First-principles data

## Pd6BiSb (space group Pmma), (100) surface plane
r²SCAN results
surface formation energy: 0.99 J/m^2

## Ca2PtN2 (space group Immm)
r²SCAN results
E_form: -0.72 eV per atom

## InSbSe (space group Pm)
DD-RSH-CAM with spin-orbit coupling results
computed energy by which the lowest direct gap exceeds the band gap with the DD-RSH-CAM functional: 0.26 eV

## Ta27CN27 (space group Amm2), spin-unpolarized
r²SCAN results
volume per atom: 10.7 Å^3/atom

## Ti2NiAl3 (space group P6_3/mmc)
r²SCAN, from the Fermi surface results
⟨ħω_p⟩: 2.47 eV

## CaBi4O9 (space group Cmc2_1)
the study of doping limits (r²SCAN, against HSE06's band edges) results
p-type doping limit relative to the valence band maximum: 0.89 eV
n-type Fermi-level limit below E_C: -0.79 eV

## AuInI4 (space group I-4)
r²SCAN+rVV10 results
computed E_g: 1.77 eV

## WO3 (space group P21/c), interstitial Zn
a hydrogen-like model (on r²SCAN's band mass) results
remark: a hydrogen-like estimate
donor transition level below the conduction band minimum: 0.02 eV
trap depth of the deepest defect level, relative to the nearest band edge: 0.06 eV

## LiGe2N3 (space group Cmc2_1)
r²SCAN results
density: 4.83 g/cm³
energy above the lowest-energy combination of other phases: -121 meV/atom
cohesive energy of the solid: 4.38 eV per atom

## La5Si4 (space group P4_12_12), (110) surface plane
r²SCAN results
work function: 2.56 eV

## Ga4GeC4 (space group P6_3mc)
HSE06 results
computed smallest direct band-gap energy E_g,dir: 2.38 eV
computed electronic band gap E_g with SOC included: 1.50 eV

## YSb24As7S48 (space group Cm)
HSE06 results
computed electronic band gap E_g with SOC included: 1.50 eV

## Ti4Ta2Ge5 (space group Ibam)
r²SCAN results
magnetic moment per atom: 0.00 μB per atom

## CdZn3Te4 (space group I-42m)
r²SCAN+rVV10 results
magnetic moment per atom: 0.00 μB per atom

## AlSbO4 (space group C2/m)
r²SCAN results
magnetic moment per atom: 0.00 μB per atom

## NiAs-type MgTe (space group P63/mmc), In on Mg's site
the study of a defect (r²SCAN+rVV10, against HSE06's band edges, with one trapped carrier's self-interaction removed) results
defect formation energy (DFE) with E_F at the center of the band gap, under defect-favoring growth conditions: 0.49 eV